Calculated properties

With r²SCAN, we obtain for Ta diffusion along the Σ9 (221)[1-10] symmetric tilt grain boundary in fcc Cu (remark: this method missed its lab check) an energy of Ta in the substitutional position above its ground-state configuration there of 0.00 eV, an excess energy of the Ta_Cu–V_Cu defect complex over the most favorable Ta state there of 0.13 eV and an interstitial or interstitialcy Ta defect energy, with the most stable Ta state there as zero of 0.85 eV.